Relaxed structures from a DFT study of COOH adsorbed on Mo(321) precovered with 1.8 acac per nm²

They can include metastable forms and reference structures, such as a clean host or a free molecule. Learned potentials proposed many of the starting structures, and made any amorphous part.

A slab (C16H22Mo99O8), relaxed in rev-vdW-DF2 with the first 45 atoms held:
145
Lattice="13.6343 0 0 -5.9991 12.2436 0 0 0 27.5" pbc="T T F"
Mo 0 0 6
Mo 2.363 1.36 6
Mo 4.727 2.721 6
Mo 7.09 4.081 6
Mo 9.453 5.442 6
Mo -1.818 6.802 6
Mo 0.545 8.162 6
Mo 2.909 9.523 6
Mo 5.272 10.883 6
Mo 9.271 0.291 6.841
Mo 11.635 1.652 6.841
Mo 0.364 3.012 6.841
Mo 2.727 4.373 6.841
Mo 5.09 5.733 6.841
Mo 7.453 7.093 6.841
Mo -3.818 8.454 6.841
Mo -1.454 9.814 6.841
Mo 0.909 11.175 6.841
Mo 4.908 0.583 7.683
Mo 7.272 1.943 7.683
Mo 9.635 3.304 7.683
Mo -1.636 4.664 7.683
Mo 0.727 6.025 7.683
Mo 3.09 7.385 7.683
Mo 5.454 8.745 7.683
Mo 7.817 10.106 7.683
Mo -3.454 11.466 7.683
Mo 0.545 0.875 8.525
Mo 2.909 2.235 8.525
Mo 5.272 3.595 8.525
Mo 7.635 4.956 8.525
Mo 9.998 6.316 8.525
Mo -1.272 7.677 8.525
Mo 1.091 9.037 8.525
Mo 3.454 10.397 8.525
Mo 5.817 11.758 8.525
Mo 9.817 1.166 9.366
Mo 12.18 2.526 9.366
Mo 0.909 3.887 9.366
Mo 3.272 5.247 9.366
Mo 5.636 6.608 9.366
Mo 7.999 7.968 9.366
Mo -3.272 9.328 9.366
Mo -0.909 10.689 9.366
Mo 1.454 12.049 9.366
Mo 3.087 0.117 10.214
Mo 5.444 1.473 10.226
Mo 7.819 2.832 10.221
Mo 10.181 4.188 10.228
Mo -1.1 5.548 10.217
Mo 1.274 6.918 10.212
Mo 3.635 8.284 10.216
Mo 5.993 9.633 10.223
Mo -5.268 10.988 10.218
Mo 12.375 0.401 10.997
Mo 3.475 3.138 11.045
Mo 5.831 4.487 11.033
Mo -3.069 7.212 11.045
Mo -0.723 8.562 11.025
Mo 1.117 1.771 11.075
Mo 8.204 5.854 11.077
Mo 1.651 9.948 11.078
Mo 4.019 11.312 11.073
Mo 1.46 4.769 11.846
Mo 7.98 0.701 11.876
Mo 10.366 2.047 11.924
Mo -0.911 3.426 11.9
Mo 3.82 6.14 11.914
Mo 6.183 7.507 11.922
Mo 8.548 8.846 11.86
Mo -2.725 10.223 11.919
Mo -0.387 11.571 11.878
Mo 6.033 2.321 12.745
Mo -0.501 6.418 12.738
Mo 3.668 1.024 12.788
Mo 8.379 3.677 12.793
Mo 10.754 5.064 12.803
Mo 1.796 7.785 12.771
Mo 4.199 9.162 12.776
Mo 6.588 10.5 12.767
Mo -4.733 11.85 12.766
Mo 12.886 1.26 13.524
Mo 1.594 2.653 13.476
Mo 6.361 5.294 13.549
Mo 8.707 6.721 13.458
Mo -0.193 9.411 13.541
Mo 2.159 10.841 13.463
Mo 4.491 12.167 13.457
Mo 3.98 4.06 13.569
Mo -2.559 8.123 13.572
Mo 6.202 0.118 14.343
Mo 10.901 2.917 14.346
Mo -0.274 4.284 14.255
Mo 1.991 5.598 14.348
Mo 4.26 7.121 14.252
Mo 6.785 8.287 14.274
Mo -4.541 9.661 14.339
Mo -2.235 11.229 14.275
Mo 8.519 1.603 14.412
C -0.518 2.001 15.495
C 5.218 4.718 15.613
C -1.308 8.781 15.582
C 6.228 5.787 15.748
C -0.301 9.851 15.744
C 3.74 4.838 15.821
O 5.781 7.124 15.767
C -2.781 8.913 15.824
O -0.789 11.172 15.84
O -1.111 3.149 15.877
O 3.215 6.157 15.922
H -0.931 7.814 15.938
O -3.309 10.235 15.896
O 7.181 1.196 15.959
O 9.596 2.487 15.987
H 5.599 3.762 15.994
H 0.502 0.59 16.212
H 8.203 6.235 16.495
H 1.285 8.58 16.489
H 1.67 10.316 16.52
O 0.101 1.419 16.553
H 7.76 4.514 16.561
H 3.438 2.872 16.666
C 7.379 5.534 16.69
C 0.864 9.579 16.671
H -3.044 6.992 16.777
C 3.167 3.916 16.881
H 2.068 3.976 16.901
C -3.305 8.046 16.951
H 9.235 8.127 17.026
C 7.158 1.462 17.25
C 9.362 2.649 17.274
H 5.035 1.357 17.454
H 10.549 4.401 17.517
H 7.049 5.662 17.739
H 0.531 9.636 17.726
C 8.206 2.142 17.874
H 3.549 4.195 17.881
H -2.868 8.369 17.915
C 5.939 1.027 17.991
C 10.367 3.444 18.035
H -0.122 12.172 18.028
H 11.337 2.924 18.064
H 8.091 2.335 18.94
H 5.928 1.431 19.01
H 10.025 3.64 19.058

A slab (C16H22Mo99O8), relaxed in rev-vdW-DF2 with the first 45 atoms held:
145
Lattice="13.6343 0 0 -5.9991 12.2436 0 0 0 27.5" pbc="T T F"
Mo 0 0 6
Mo 2.363 1.36 6
Mo 4.727 2.721 6
Mo 7.09 4.081 6
Mo 9.453 5.442 6
Mo -1.818 6.802 6
Mo 0.545 8.162 6
Mo 2.909 9.523 6
Mo 5.272 10.883 6
Mo 9.271 0.291 6.841
Mo 11.635 1.652 6.841
Mo 0.364 3.012 6.841
Mo 2.727 4.373 6.841
Mo 5.09 5.733 6.841
Mo 7.453 7.093 6.841
Mo -3.818 8.454 6.841
Mo -1.454 9.814 6.841
Mo 0.909 11.175 6.841
Mo 4.908 0.583 7.683
Mo 7.272 1.943 7.683
Mo 9.635 3.304 7.683
Mo -1.636 4.664 7.683
Mo 0.727 6.025 7.683
Mo 3.09 7.385 7.683
Mo 5.454 8.745 7.683
Mo 7.817 10.106 7.683
Mo -3.454 11.466 7.683
Mo 0.545 0.875 8.525
Mo 2.909 2.235 8.525
Mo 5.272 3.595 8.525
Mo 7.635 4.956 8.525
Mo 9.998 6.316 8.525
Mo -1.272 7.677 8.525
Mo 1.091 9.037 8.525
Mo 3.454 10.397 8.525
Mo 5.817 11.758 8.525
Mo 9.817 1.166 9.366
Mo 12.18 2.526 9.366
Mo 0.909 3.887 9.366
Mo 3.272 5.247 9.366
Mo 5.636 6.608 9.366
Mo 7.999 7.968 9.366
Mo -3.272 9.328 9.366
Mo -0.909 10.689 9.366
Mo 1.454 12.049 9.366
Mo 3.088 0.117 10.234
Mo 5.446 1.481 10.218
Mo 7.823 2.832 10.214
Mo 10.176 4.189 10.218
Mo -1.1 5.544 10.219
Mo 1.267 6.91 10.218
Mo 3.631 8.282 10.215
Mo 6.001 9.626 10.217
Mo -5.265 11.001 10.219
Mo 12.382 0.396 11.03
Mo 8.214 5.855 11.039
Mo -3.077 7.2 11.034
Mo -0.738 8.556 11.006
Mo 4.018 11.295 11.043
Mo 1.106 1.781 11.078
Mo 3.47 3.154 11.074
Mo 5.841 4.505 11.067
Mo 1.653 9.942 11.076
Mo 6.18 7.486 11.845
Mo 8.002 0.691 11.858
Mo 10.366 2.05 11.915
Mo -0.918 3.403 11.885
Mo 1.432 4.779 11.88
Mo 3.805 6.158 11.911
Mo 8.555 8.856 11.917
Mo -2.713 10.201 11.937
Mo -0.375 11.608 11.9
Mo 6.548 10.48 12.739
Mo 3.677 0.973 12.8
Mo 6.036 2.367 12.756
Mo 8.37 3.707 12.763
Mo 10.772 5.057 12.762
Mo -0.532 6.418 12.784
Mo 1.812 7.762 12.751
Mo 4.211 9.167 12.779
Mo -4.681 11.88 12.803
Mo 6.296 5.365 13.449
Mo 12.901 1.243 13.543
Mo 1.632 2.667 13.466
Mo 3.943 4.001 13.472
Mo -0.163 9.395 13.499
Mo 2.126 10.82 13.472
Mo 8.695 6.764 13.552
Mo -2.542 8.032 13.571
Mo 4.523 12.211 13.563
Mo 6.256 0.241 14.267
Mo 8.524 1.547 14.331
Mo 10.858 3.035 14.277
Mo 4.421 7.043 14.269
Mo 6.692 8.322 14.33
Mo -4.617 9.84 14.288
Mo -0.31 4.192 14.362
Mo 1.972 5.651 14.377
Mo -2.175 10.959 14.367
C 0.303 10.286 15.36
C 11.781 0.601 15.6
C 9.895 7.376 15.569
C 10.308 0.724 15.81
C 12.788 1.667 15.755
O -1.329 2.994 15.836
C 8.425 7.496 15.798
C -2.734 8.439 15.798
O -0.502 11.265 15.846
O 9.778 2.043 15.9
H 10.272 6.41 15.927
O 3.117 6.613 15.903
O 7.907 8.816 15.914
H 1.688 9.128 15.903
O -3.187 9.773 15.85
H 6.159 11.876 15.947
O 0.723 5.222 15.99
O 1.191 9.865 16.326
H 0.729 0.394 16.508
H 1.126 2.126 16.532
H -1.125 7.221 16.543
C 0.315 1.396 16.686
H 8.21 5.531 16.673
H 4.061 11.022 16.707
H 6.768 6.556 16.829
C -1.683 8.12 16.835
C 7.869 6.561 16.854
H 2.646 12.08 16.891
C 3.746 12.06 16.885
H -0.972 8.943 16.951
C 2.87 6.849 17.177
C 0.746 5.518 17.273
H 4.018 8.646 17.289
H -1.328 5.08 17.59
H -0.02 1.457 17.74
C 1.753 6.317 17.825
H -2.165 7.94 17.815
H 10.107 0.138 17.879
H 8.199 6.88 17.86
H 4.842 7.217 17.922
C 3.862 7.72 17.871
C -0.362 4.959 18.102
H -0.225 3.875 18.24
H 1.653 6.554 18.884
H 3.538 7.978 18.886
H -0.4 5.442 19.086

A slab (C16H22Mo99O8), relaxed in rev-vdW-DF2 with the first 45 atoms held:
145
Lattice="13.6343 0 0 -5.9991 12.2436 0 0 0 27.5" pbc="T T F"
Mo 0 0 6
Mo 2.363 1.36 6
Mo 4.727 2.721 6
Mo 7.09 4.081 6
Mo 9.453 5.442 6
Mo -1.818 6.802 6
Mo 0.545 8.162 6
Mo 2.909 9.523 6
Mo 5.272 10.883 6
Mo 9.271 0.291 6.841
Mo 11.635 1.652 6.841
Mo 0.364 3.012 6.841
Mo 2.727 4.373 6.841
Mo 5.09 5.733 6.841
Mo 7.453 7.093 6.841
Mo -3.818 8.454 6.841
Mo -1.454 9.814 6.841
Mo 0.909 11.175 6.841
Mo 4.908 0.583 7.683
Mo 7.272 1.943 7.683
Mo 9.635 3.304 7.683
Mo -1.636 4.664 7.683
Mo 0.727 6.025 7.683
Mo 3.09 7.385 7.683
Mo 5.454 8.745 7.683
Mo 7.817 10.106 7.683
Mo -3.454 11.466 7.683
Mo 0.545 0.875 8.525
Mo 2.909 2.235 8.525
Mo 5.272 3.595 8.525
Mo 7.635 4.956 8.525
Mo 9.998 6.316 8.525
Mo -1.272 7.677 8.525
Mo 1.091 9.037 8.525
Mo 3.454 10.397 8.525
Mo 5.817 11.758 8.525
Mo 9.817 1.166 9.366
Mo 12.18 2.526 9.366
Mo 0.909 3.887 9.366
Mo 3.272 5.247 9.366
Mo 5.636 6.608 9.366
Mo 7.999 7.968 9.366
Mo -3.272 9.328 9.366
Mo -0.909 10.689 9.366
Mo 1.454 12.049 9.366
Mo 3.098 0.106 10.22
Mo 5.453 1.468 10.221
Mo 7.813 2.842 10.22
Mo 10.18 4.199 10.223
Mo -1.096 5.561 10.223
Mo 1.274 6.907 10.223
Mo 3.628 8.28 10.21
Mo 5.991 9.629 10.216
Mo -5.271 10.995 10.219
Mo 12.376 0.404 11.005
Mo 3.482 3.129 11.045
Mo 5.827 4.481 11.029
Mo -0.707 8.581 11.045
Mo 1.655 9.927 11.028
Mo 1.111 1.777 11.075
Mo 8.191 5.865 11.082
Mo -3.069 7.23 11.078
Mo 4.016 11.309 11.074
Mo 8.005 0.708 11.919
Mo 10.38 2.057 11.894
Mo -0.912 3.437 11.912
Mo 1.458 4.76 11.856
Mo 3.824 6.131 11.916
Mo 6.167 7.489 11.877
Mo 8.516 8.867 11.869
Mo -2.73 10.21 11.897
Mo -0.36 11.573 11.912
Mo 1.816 7.752 12.743
Mo 3.642 0.989 12.787
Mo 6.027 2.344 12.753
Mo 8.384 3.712 12.787
Mo 10.733 5.057 12.78
Mo -0.508 6.448 12.767
Mo 4.215 9.15 12.788
Mo 6.573 10.505 12.762
Mo -4.712 11.841 12.767
Mo 12.898 1.265 13.532
Mo 1.593 2.643 13.475
Mo 8.71 6.751 13.46
Mo -2.616 8.104 13.461
Mo 2.183 10.745 13.531
Mo 4.552 12.148 13.465
Mo 3.981 4.035 13.571
Mo 6.345 5.333 13.551
Mo -0.197 9.5 13.579
Mo 6.108 0.28 14.28
Mo 8.597 1.485 14.276
Mo 10.812 2.909 14.296
Mo -0.29 4.29 14.256
Mo 1.974 5.596 14.33
Mo 4.309 7.131 14.279
Mo 6.743 8.272 14.348
Mo -4.58 9.739 14.387
Mo -2.185 11.136 14.37
C -0.844 1.961 15.544
C 5.226 4.708 15.61
C 1.161 10.124 15.616
C 2.137 11.224 15.738
O 7.649 0.307 15.783
C 3.749 4.828 15.81
C 6.228 5.777 15.764
C -0.306 10.202 15.829
O -1.3 3.188 15.855
O 3.211 6.147 15.894
O 5.741 7.1 15.852
H 1.581 9.169 15.949
O -3.62 10.824 15.912
O -0.832 11.514 15.934
H 5.604 3.743 15.966
O 7.762 9.296 15.971
H 13.373 0.38 16.412
H 7.816 4.513 16.509
H 8.196 6.249 16.542
H 3.719 9.989 16.511
H 4.116 11.728 16.472
O -0.548 1.28 16.677
C 7.392 5.511 16.694
H -0.458 8.242 16.714
C 3.311 10.998 16.662
H 3.565 2.905 16.756
H 2.77 0.963 16.933
H 2.09 3.901 16.867
C 3.191 3.928 16.895
H -1.941 9.206 16.868
C -0.844 9.257 16.887
C -4.015 11.257 17.092
C 7.618 9.76 17.195
H 5.545 9.281 17.388
C 2.762 0.141 17.671
H 7.057 5.566 17.748
C -5.148 10.725 17.714
H 2.991 11.104 17.716
H -2.185 12.102 17.827
H 3.507 4.292 17.89
H -0.523 9.591 17.892
C 6.469 9.228 17.982
H 6.62 8.161 18.21
H 2.318 0.498 18.607
H -5.381 11.107 18.708
H 6.342 9.784 18.919

A slab (C16H22Mo99O8), relaxed in rev-vdW-DF2 with the first 45 atoms held:
145
Lattice="13.6343 0 0 -5.9991 12.2436 0 0 0 27.5" pbc="T T F"
Mo 0 0 6
Mo 2.363 1.36 6
Mo 4.727 2.721 6
Mo 7.09 4.081 6
Mo 9.453 5.442 6
Mo -1.818 6.802 6
Mo 0.545 8.162 6
Mo 2.909 9.523 6
Mo 5.272 10.883 6
Mo 9.271 0.291 6.841
Mo 11.635 1.652 6.841
Mo 0.364 3.012 6.841
Mo 2.727 4.373 6.841
Mo 5.09 5.733 6.841
Mo 7.453 7.093 6.841
Mo -3.818 8.454 6.841
Mo -1.454 9.814 6.841
Mo 0.909 11.175 6.841
Mo 4.908 0.583 7.683
Mo 7.272 1.943 7.683
Mo 9.635 3.304 7.683
Mo -1.636 4.664 7.683
Mo 0.727 6.025 7.683
Mo 3.09 7.385 7.683
Mo 5.454 8.745 7.683
Mo 7.817 10.106 7.683
Mo -3.454 11.466 7.683
Mo 0.545 0.875 8.525
Mo 2.909 2.235 8.525
Mo 5.272 3.595 8.525
Mo 7.635 4.956 8.525
Mo 9.998 6.316 8.525
Mo -1.272 7.677 8.525
Mo 1.091 9.037 8.525
Mo 3.454 10.397 8.525
Mo 5.817 11.758 8.525
Mo 9.817 1.166 9.366
Mo 12.18 2.526 9.366
Mo 0.909 3.887 9.366
Mo 3.272 5.247 9.366
Mo 5.636 6.608 9.366
Mo 7.999 7.968 9.366
Mo -3.272 9.328 9.366
Mo -0.909 10.689 9.366
Mo 1.454 12.049 9.366
Mo 3.09 0.12 10.233
Mo 5.449 1.482 10.221
Mo 7.825 2.832 10.212
Mo 10.178 4.191 10.216
Mo -1.099 5.558 10.224
Mo 1.267 6.907 10.219
Mo 3.631 8.28 10.212
Mo 6.001 9.624 10.215
Mo -5.27 11.002 10.217
Mo 12.377 0.394 11.028
Mo 8.213 5.856 11.039
Mo -3.077 7.207 11.031
Mo 4.015 11.293 11.049
Mo 1.104 1.781 11.078
Mo 3.469 3.152 11.071
Mo 5.843 4.5 11.068
Mo -0.723 8.579 11.073
Mo 1.66 9.937 11.055
Mo 6.181 7.485 11.847
Mo 8.01 0.695 11.866
Mo 10.368 2.05 11.913
Mo -0.92 3.399 11.883
Mo 1.433 4.775 11.878
Mo 3.81 6.154 11.91
Mo 8.547 8.858 11.919
Mo -2.727 10.221 11.933
Mo -0.354 11.612 11.909
Mo 1.819 7.749 12.742
Mo 6.544 10.477 12.743
Mo 3.675 0.98 12.795
Mo 6.033 2.373 12.761
Mo 8.375 3.714 12.762
Mo 10.769 5.059 12.761
Mo -0.531 6.399 12.787
Mo 4.208 9.156 12.781
Mo -4.704 11.887 12.797
Mo 12.906 1.242 13.542
Mo 1.636 2.661 13.465
Mo 3.944 4 13.47
Mo 6.303 5.36 13.453
Mo -0.173 9.36 13.475
Mo 2.145 10.772 13.517
Mo 8.696 6.761 13.559
Mo -2.556 8.015 13.559
Mo 4.522 12.217 13.576
Mo 6.262 0.239 14.234
Mo 8.525 1.573 14.318
Mo 10.861 3.041 14.277
Mo 4.427 7.031 14.27
Mo 6.692 8.318 14.335
Mo -4.619 9.841 14.289
Mo -2.202 10.933 14.297
Mo -0.315 4.197 14.358
Mo 1.971 5.649 14.374
C 0.965 10.412 15.279
O -0.324 10.796 15.539
C 11.802 0.607 15.592
C 9.922 7.375 15.585
C 12.805 1.679 15.747
C 10.331 0.726 15.82
O -1.325 3 15.836
C 8.448 7.492 15.799
C -2.707 8.437 15.791
O -3.159 9.767 15.835
O 9.791 2.04 15.89
H 10.298 6.408 15.939
O 3.126 6.597 15.903
O 7.923 8.811 15.913
H 6.185 11.884 15.942
O 0.73 5.209 15.99
H 2.374 9.498 16.125
O 1.494 9.834 16.403
H 0.755 0.414 16.496
H 1.139 2.149 16.532
H -1.149 7.162 16.531
C 0.332 1.412 16.679
H 8.234 5.528 16.678
H 6.79 6.552 16.825
C -1.609 8.127 16.78
H -0.829 8.896 16.774
H 4.15 11.063 16.811
C 7.89 6.558 16.856
C 3.803 12.098 16.94
H 2.705 12.097 16.962
C 2.905 6.787 17.188
C 0.766 5.486 17.278
H 4.229 8.467 17.305
H -1.314 5.075 17.602
H -0.005 1.464 17.733
C 1.791 6.255 17.837
H -2.03 8.069 17.802
H 10.172 0.233 17.911
H 8.216 6.88 17.862
C 3.939 7.588 17.907
H 4.859 6.992 18.037
C -0.347 4.934 18.107
H -0.227 3.847 18.234
H 1.708 6.464 18.903
H 3.589 7.914 18.894
H -0.373 5.408 19.096
